- tetragonal AlMoPt6 [P4/mmm, no. 123]: EAM (force field) bulk modulus 236 GPa
- cubic Na3AuO [Pm-3m, no. 221]: DFT (PBEsol) bulk modulus 34 GPa
- monoclinic KPS [P21/m, no. 11]: SevenNet-0 (machine-learned potential) bulk modulus 17 GPa
- monoclinic In2GaSe3 [C2/m, no. 12]: rVV10 bulk modulus 27 GPa
- Ru2RhCo [P2/m]: SevenNet-l3i5 (machine-learned potential) bulk modulus 243 GPa
- tetragonal LiZn2GaO4 [I-42m, no. 121]: MACE-MPA-0 (machine-learned potential) bulk modulus 110 GPa
- cubic LuPdCuSn [F-43m, no. 216]: hybrid DFT (HSE06) bulk modulus 109 GPa
- rhombohedral In5Al2As5P2 [R3m, no. 160]: PET-MAD-S 1.6 (machine-learned potential) bulk modulus 62 GPa
- rhombohedral Cd3HgSeTe3 [R3m, no. 160]: DFT (PBEsol) bulk modulus 43 GPa
- orthorhombic Sc4CS3 [Cmmm, no. 65]: PET-MAD-S 1.6 (machine-learned potential) bulk modulus 100 GPa
- rhombohedral LiThNS [R-3m, no. 166]: PET-MAD-S 1.6 (machine-learned potential) bulk modulus 85 GPa
- orthorhombic Sr2Zn2Al [Immm, no. 71]: DFT (PBEsol) bulk modulus 37 GPa
- orthorhombic Nb2MoAl9 [Fmmm, no. 69]: DFT (PBEsol) bulk modulus 138 GPa
- cubic Cu3SbTe4 [P-43m, no. 215]: SevenNet-0 (machine-learned potential) bulk modulus 44 GPa
- monoclinic In3Al2GaP6 [C2/m, no. 12]: PET-OMAD-S (machine-learned potential) bulk modulus 86 GPa
- monoclinic CGe2Pb2Si3 [C2, no. 5]: PET-MAD-S 1.6 (machine-learned potential) bulk modulus 75 GPa
- YLuZrP3 [Cmcm]: DFT (PBEsol) (remark: doubtful: it relaxed to a cell whose proportions differ from the given one's by over 8%) bulk modulus 111 GPa
- trigonal Ta2Nb3CN4 [P3m1, no. 156]: MACE-MPA-0 (machine-learned potential) bulk modulus 357 GPa
- cubic KRb2P [Fm-3m, no. 225]: PET-OMat-S+D3(BJ) (machine-learned potential) bulk modulus 15 GPa
- InGaS2Se [Cmc21]: rVV10 bulk modulus 38 GPa
- orthorhombic Ti6Mn3Tl2In [Cmmm, no. 65]: MACE-MPA-0 (machine-learned potential) bulk modulus 94 GPa
- RbK3I4Br2Cl2 [P1]: DFT (PBEsol) bulk modulus 11 GPa
- tetragonal Al2TeSe4 [I4/m, no. 87]: DFT (PBEsol) bulk modulus 24 GPa
- monoclinic Fe4CoNiB4 [C2/m, no. 12]: DFT (PBEsol) bulk modulus 263 GPa
- rhombohedral Ba2Cd3Ge [R-3m, no. 166]: hybrid DFT (HSE06) bulk modulus 35 GPa
- tetragonal Ga4BAs5 [I-4, no. 82]: GFN1-xTB (tight binding) bulk modulus 68 GPa
- monoclinic ScInNb2O8 [P2, no. 3]: DFT (PBEsol) bulk modulus 173 GPa
- monoclinic Zn2Hg3STe4 [Cm, no. 8]: Stillinger-Weber (force field) bulk modulus 51 GPa
- cubic TiRhP [F-43m, no. 216]: DFT (LDA) bulk modulus 199 GPa
- tetragonal HfTi2GaB [P4/mmm, no. 123]: DFT (PBEsol) bulk modulus 137 GPa
- Ga4PAsSb2 [Pmm2]: PBEsol+D4+SOC bulk modulus 65 GPa
- monoclinic Sc2SnSeS3 [Cm, no. 8]: PET-OMat-S (machine-learned potential) bulk modulus 44 GPa